| crystal | system | method | remark | isotropic ²⁹Si hyperfine coupling a [MHz] | axial ²⁹Si hyperfine coupling b (A∥ = a + 2b) [MHz] |
|---|---|---|---|---|---|
| silicon (Si) | N–Ge defect pair (NSi–GeSi), charge 0, spin 1/2, about C3v symmetry, nucleus: Si with 4 Si at 2.35 to 2.36 Å, 7.8 Å from the atom with the most spin, mean of 3 alike | hybrid DFT (HSE06) | sensitive to the k-mesh; rough, as it's sensitive to the k-mesh; the isotropic part lacks core polarization | -4.60 | -0.19 |